Calculated properties

[HSE] Rb2FeSe2O6 (space group R-3m), Cu substituting for Fe, 1 in 4: substitution energy = 2.1 eV
[SevenNet-l3i5 (machine-learned potential)] Al2 Ge1 Ni4 Si5 (space group P1): formation energy = -0.4 eV/atom
[GGA-PBEsol] Sr2Ta2O7 (space group C2/m), (110) surface, 11.2 Å film: E_vac − E_VBM = 6.1 eV
[r²SCAN] Al1 Ti2 Zn1(110) (space group P4/mmm), 9.9 Å thick layer: DOS within ~0.2 eV of E_F = 1.149 states/eV per atom
[r²SCAN] MnBiSe2Br (space group Pnma), (001) surface, 12.7 Å film (remark: not the ground state): net spin moment = 1.0 Bohr magnetons per atom
[SevenNet-l3i5+D3(BJ) (machine-learned potential)] As2 Cs2 In2 O1(010) (space group C2/m), 10.8 Å thick layer: surface energy = 0.5 J/m2
[DFT-LDA] NiAs-type AlP (space group P63/mmc), (11-20) surface, 5.4 Å film: work function Φ = 5.6 eV
[HSE] Ba1 Cu2 Si1(10-10) (space group P63/mmc), 7.2 Å thick layer (remark: doubtful: it includes the strain energy of another functional's geometry): surface energy = 0.9 J/m2